According to r2SCAN meta-GGA, a Zn atom (bonded to 5 O; 3.25 Å from the defect) at an O vacancy holding two H (charge +2; as one H on metal and a hydroxyl; the missing O was bonded to 2 Ga and 2 Zn; nearest metals Ga at 1.8 Å, Ga at 1.9 Å, Zn at 2.6 Å, Zn at 3.4 Å and Zn at 3.6 Å) in InGaZnO4 in a low-density amorphous state at 5.24 g/cm³ (remark: such values missed their lab check; a learned potential made the glass; includes a lasting rearrangement of the glass) has a quadrupole coupling C_Q of ⁶⁷Zn of 8.8 MHz and a field-gradient asymmetry η of 0.42.